First-principles data

Task: estimate the DFT (r2SCAN) result for an O atom (bonded to 1 In, 1 Ga and 1 Zn; to 1 In, 1 Ga and 2 Zn without the defect; 2.52 Å from the defect) at interstitial H (charge -1; as H on metal; nearest metals Zn at 1.7 Å, In at 1.9 Å, Zn at 3.0 Å, Ga at 3.3 Å and Ga at 3.5 Å) in low-density non-crystalline InGaZnO4 (mass density 5.53 g/cm³) (remark: not checked against measurements; a learned potential made the glass; usually not the lowest form at this charge; without the cell's charged background, about 0.2 eV higher per unit of positive charge; with the core hole its sign may differ).
Answer: initial-state chemical shift of the O 1s binding energy from its mean in the defect-free film -0.35 eV and change in the atom's initial-state O 1s binding energy on introducing the defect -0.35 eV